DFT results

compound; symmetry; system; method; remark; result
InAsS3; Pnma; As vacancy; r2SCAN+rVV10 with HSE06 band edges; further charges may be stable; "transition level (+/-) above E_v 1.21 eV; transition level (+/-) below E_c 0.45 eV; transition level (-/3-) above E_v 1.25 eV; transition level (-/3-) below E_c 0.41 eV"
β-zinc diphosphide; P2_1/c; (100) slab, outermost layer Zn, subsurface P, from the bulk band edges; DFT-HSE06; -; electron affinity (EA) 3.3 eV